Simulation summary

crystal & system & method & remark & core-level shift (CLS) of O 1s from its mean binding energy inside the pristine (defect-free) amorphous InGaZnO4 [eV] \\
\hline
amorphous InGaZnO4 capped with amorphous SiO2 & O atom (bonded to 1 O at 1.46 Å, 1 Zn at 2.13 Å, 1 Ga at 2.25 Å and 1 In at 2.35 Å; bonded to the added O; 3.3 Å into the amorphous InGaZnO4 from the interface) at interstitial O (charge 0; 3.2 Å into the amorphous InGaZnO4 from the interface) in a stack & HSE06 ΔSCF & atoms' shifts narrowly missed their lab check; one small model of the interface; includes a wider rearrangement of the stack & 1.61 \\